Calculated properties

PBEsol ΔSCF on r2SCAN+rVV10 geometries run on Ru(0001)-p(2×2)-O (θ = 1/4, hcp sites), Cl atom (bonded to Mo; one of 2 alike) of intact adsorbed MoCl5, adsorbed at an areal density of 0.99/nm² (remark: its lab check passed, but had no case like this; at best metastable, as a reacted form is lower) finished: BE(Cl 2p3/2) relative to the Fermi edge with single-line experimental calibration = 197.27 eV
r2SCAN ΔSCF on r2SCAN+rVV10 geometries run on pristine Cu2O (111) facet, Cl atom (in Cl3Hf; bonded to Hf) of the adsorbed product of the step HfCl4 → HfCl3* + Cl*, adsorbed at an areal density of 0.81/nm² (remark: its lab check passed, but had no case like this; another termination may be more stable; the surface is metastable, as it has a lower form; the product may have lower forms; less sure, as electrons probably drifted into a level that the hole pulls down) finished: Cl 2p3/2 XPS binding energy referred to the vacuum level of the surface before adsorption and calibrated to a single measured peak = 203.47 eV
HSE06 ΔSCF on r2SCAN+rVV10 geometries run on bare amorphous InGaZnO4, Cl atom (bonded to Hf, and to Ga of the surface) of intact adsorbed HfCl4, coverage 0.86 per nm² (remark: its lab check passed, but had no case like this; one small patch, and a learned potential made the glass) finished: Cl 2p3/2 XPS binding energy referred to the vacuum level of the surface before adsorption and calibrated to a single measured peak = 204.79 eV
r2SCAN ΔSCF on r2SCAN+rVV10 geometries run on F-terminated monoclinic HfO2(001) (7.6 bridging F/nm²), Cl atom (bonded to Hf of the surface) of reacted SiMe3Cl (split into C3H9Si (on O) and Cl (on Hf)), adsorbed at an areal density of 0.95/nm² (remark: its lab check passed, but had no case like this; one of several forms of this termination; the surface is metastable, as it has a lower form; other products may be lower) finished: Cl 2p3/2 XPS binding energy referred to the vacuum level of the surface before adsorption and calibrated to a single measured peak = 203.62 eV
HSE06 ΔSCF on r2SCAN+rVV10 geometries run on β-Si3N4 (0001) with surface densities of 6.0 nm⁻² for NH2 and 6.0 nm⁻² for NH, Cl atom (bonded to Si; Cl-Si 2.04 Å; one of 4 alike) of intact adsorbed Si2Cl6, adsorbed at an areal density of 0.67/nm² (remark: its lab check passed, but had no case like this) finished: Cl 2p3/2 XPS binding energy referred to the vacuum level of the surface before adsorption and calibrated to a single measured peak = 203.91 eV
PBEsol ΔSCF on r2SCAN+rVV10 geometries run on hydroxylated (0001) surface of α-Al2O3 with a bridging OH density of 15.3 nm⁻², Cl atom (in BCl; bonded to B) of the adsorbed product of the step O-H* + O-BCl2* → (O)2BCl* + HCl (earlier: BCl3 binds at O-H and loses Cl as HCl), adsorbed at an areal density of 0.73/nm² (remark: its lab check passed, but had no case like this; the product may have lower forms) finished: Cl 2p3/2 XPS binding energy referred to the vacuum level of the surface before adsorption and calibrated to a single measured peak = 204.03 eV
r2SCAN ΔSCF on r2SCAN+rVV10 geometries run on clean Ir(111), Cl atom (bonded to Al, and to Ir of the surface) of intact adsorbed AlMe2Cl, adsorbed at an areal density of 0.98/nm² (remark: its lab check passed, but had no case like this; partly dissociated, with a bond stretched by over 18%) finished: BE(Cl 2p3/2) relative to the Fermi edge with single-line experimental calibration = 198.47 eV
HSE06 ΔSCF on r2SCAN+rVV10 geometries run on hydroxylated m-ZrO2(-111) slab with 4.5 bridge-bonded OH per nm² of surface, Cl atom (bonded to Mo, and to Zr of the surface; accepting an H bond from O) of intact adsorbed MoO2Cl2, adsorbed at an areal density of 0.75/nm² (remark: its lab check passed, but had no case like this; a bond of the surface opens) finished: Cl 2p3/2 XPS binding energy referred to the vacuum level of the surface before adsorption and calibrated to a single measured peak = 203.08 eV
RPBE ΔSCF on r2SCAN+rVV10 geometries run on pristine RuAl (110) facet, Cl atom (in Cl3Hf; bonded to Hf, and to Ru of the surface) of reacted HfCl4 (split into Cl3Hf (on Al and Ru) and Cl (on Al and Ru)), adsorbed at an areal density of 1.00/nm² (remark: its lab check passed, but had no case like this; other products may be lower) finished: BE(Cl 2p3/2) relative to the Fermi edge with single-line experimental calibration = 198.95 eV
r2SCAN ΔSCF on r2SCAN+rVV10 geometries run on α-cristobalite SiO2 (101) with silanol number αOH = 4.9 nm⁻² (single silanols), Cl atom (in Cl4Mo; bonded to Mo; accepting 2 H bonds from O; one of 2 alike) of the adsorbed product of the step O-H* + MoCl5 → O-MoCl4* + HCl, adsorbed at an areal density of 0.61/nm² (remark: its lab check passed, but had no case like this; the product may have lower forms) finished: Cl 2p3/2 XPS binding energy referred to the vacuum level of the surface before adsorption and calibrated to a single measured peak = 204.84 eV
RPBE ΔSCF on r2SCAN+rVV10 geometries run on p(2×1)-O/Mo(110) (0.5 ML, threefold hollow), Cl atom (bonded to Hf, and to 2 Mo of the surface) of intact adsorbed HfCl4, adsorbed at an areal density of 0.89/nm² (remark: its lab check passed, but had no case like this; at best metastable, as a reacted form is lower) finished: BE(Cl 2p3/2) relative to the Fermi edge with single-line experimental calibration = 198.94 eV
PBEsol ΔSCF on r2SCAN+rVV10 geometries run on Si(100)-p(2×2) (clean, buckled dimers), Cl atom (bonded to Si; Cl-Si 2.08 Å; one of 4 alike) of intact adsorbed Si2Cl6, adsorbed at an areal density of 0.85/nm² (remark: its lab check passed, but had no case like this; at best metastable, as a reacted form is lower) finished: Cl 2p3/2 XPS binding energy referred to the vacuum level of the surface before adsorption and calibrated to a single measured peak = 204.22 eV
r2SCAN ΔSCF on r2SCAN+rVV10 geometries run on pristine MgO (100) facet, Cl atom (bonded to Al, and to Mg of the surface) of intact adsorbed AlMe2Cl, adsorbed at an areal density of 0.71/nm² (remark: its lab check passed, but had no case like this) finished: Cl 2p3/2 XPS binding energy referred to the vacuum level of the surface before adsorption and calibrated to a single measured peak = 203.35 eV
r2SCAN ΔSCF on r2SCAN+rVV10 geometries run on clean rutile SnO2(110), Cl atom (bonded to Sn of the surface) of the adsorbed product of the step HfCl4 → HfCl3* + Cl*, adsorbed at an areal density of 0.78/nm² (remark: its lab check passed, but had no case like this; the product may have lower forms) finished: Cl 2p3/2 XPS binding energy referred to the vacuum level of the surface before adsorption and calibrated to a single measured peak = 204.20 eV
r2SCAN ΔSCF on r2SCAN+rVV10 geometries run on pristine AlN (10-10) facet, Cl atom (in BCl2; bonded to B, and to Al of the surface) of reacted BCl3 (split into BCl2 (on Al and N) and Cl (on Al)), adsorbed at an areal density of 1.08/nm² (remark: its lab check passed, but had no case like this; other products may be lower) finished: Cl 2p3/2 XPS binding energy referred to the vacuum level of the surface before adsorption and calibrated to a single measured peak = 206.26 eV
RPBE ΔSCF on r2SCAN+rVV10 geometries run on pristine NiAl (110) facet, Cl atom (in Cl2HSi; bonded to Si; one of 2 alike) of reacted SiHCl3 (split into Cl2HSi (on Ni) and Cl (on Al and Ni)), adsorbed at an areal density of 1.08/nm² (remark: its lab check passed, but had no case like this; other products may be lower) finished: BE(Cl 2p3/2) relative to the Fermi edge with single-line experimental calibration = 199.13 eV
r2SCAN ΔSCF on r2SCAN+rVV10 geometries run on pristine TiN (100) facet, Cl atom (bonded to Ta) of intact adsorbed TaCl5, adsorbed at an areal density of 0.86/nm² (remark: its lab check passed, but had no case like this; a charge-transfer final state, so the main line may lie higher) finished: BE(Cl 2p3/2) relative to the Fermi edge with single-line experimental calibration = 197.94 eV
RPBE ΔSCF on r2SCAN+rVV10 geometries run on bare Rh(111), Cl atom (in C2H6ClSi; bonded to Si, and to Rh of the surface) of reacted SiMe2Cl2 (split into C2H6ClSi (on Rh) and Cl (on Rh)), coverage 1.01 per nm² (remark: its lab check passed, but had no case like this; other products may be lower) finished: BE(Cl 2p3/2) relative to the Fermi edge with single-line experimental calibration = 198.82 eV
PBEsol ΔSCF on r2SCAN+rVV10 geometries run on clean W(110), Cl atom (bonded to Si, and to W of the surface; one of 3 alike) of intact adsorbed SiHCl3, adsorbed at an areal density of 0.88/nm² (remark: its lab check passed, but had no case like this; at best metastable, as a reacted form is lower) finished: BE(Cl 2p3/2) relative to the Fermi edge with single-line experimental calibration = 200.70 eV
PBEsol ΔSCF on r2SCAN+rVV10 geometries run on clean Si-Co-Si trilayer-terminated CoSi2(111), Cl atom (in Cl3Ta; bonded to Ta) of reacted TaCl5 (split into Cl3Ta (on Co and Si), Cl (on Si) and Cl (on Co and Si)), adsorbed at an areal density of 0.91/nm² (remark: its lab check passed, but had no case like this; other products may be lower) finished: BE(Cl 2p3/2) relative to the Fermi edge with single-line experimental calibration = 198.10 eV
r2SCAN ΔSCF on r2SCAN+rVV10 geometries run on NiSi(010) (clean surface, Pnma indexing, b = shortest axis), Cl atom (bonded to Mo, and to Si of the surface) of intact adsorbed MoO2Cl2, adsorbed at an areal density of 0.89/nm² (remark: its lab check passed, but had no case like this; the thin slab distorts; the surface is metastable, as it has a lower form) finished: BE(Cl 2p3/2) relative to the Fermi edge with single-line experimental calibration = 198.94 eV
RPBE ΔSCF on r2SCAN+rVV10 geometries run on distorted cubic TaN(100) without adsorbates, Cl atom (bonded to Ta of the surface; Cl-surface Ta 2.41 Å) of reacted Cl2 (split into 2 × Cl (on Ta)), adsorbed at an areal density of 0.65/nm² (remark: its lab check passed, but had no case like this; the thin slab distorts; the surface is metastable, as it has a lower form; the slab is probably too thin, so it may be 0.4 eV off; other products may be lower) finished: BE(Cl 2p3/2) relative to the Fermi edge with single-line experimental calibration = 198.51 eV
RPBE ΔSCF on r2SCAN+rVV10 geometries run on clean Cu(111), Cl atom (in ClSi; bonded to Si) of reacted SiCl2 (split into ClSi (on Cu) and Cl (on Cu)), adsorbed at an areal density of 1.14/nm² (remark: its lab check passed, but had no case like this; other products may be lower) finished: BE(Cl 2p3/2) relative to the Fermi edge with single-line experimental calibration = 199.16 eV